Computed values

crystal	system	method	remark	mean static dielectric constant at fixed strain	ε_⊥ (static, normal to the film plane, fixed strain)	mean high-frequency relative permittivity	static dielectric constant along the long a axis at fixed strain	clamped static relative permittivity along b	κ along the polar axis c (static, fixed strain)
vacancy-compensated Ca-doped Pca2₁ ZrO2, Ca on 3.12% of cation sites and vacancies on 1.56% of O sites	(001) film at -1% biaxial strain, one quasi-random Zr31CaO63 cell	DFT (LDA)	not checked against measurements	24.1	26.9	5.42	20.5	25.0	26.9